Within binary-encounter-Bethe (BEB) theory on G0W0 levels//ωB97X-D3(BJ), gaseous Mo(CO)2(PH3) (name: dicarbonyl(phosphine)molybdenum) (remark: not checked against measurements) is found to have a total electron-impact ionization cross section at 8 eV of 0.405 Å², a total electron-impact ionization cross section at 10 eV of 1.70 Å², a total electron-impact ionization cross section at 12 eV of 2.90 Å², a total electron-impact ionization cross section at 15 eV of 5.03 Å², a total electron-impact ionization cross section at 20 eV of 9.11 Å² and a total electron-impact ionization cross section at 30 eV of 14.4 Å².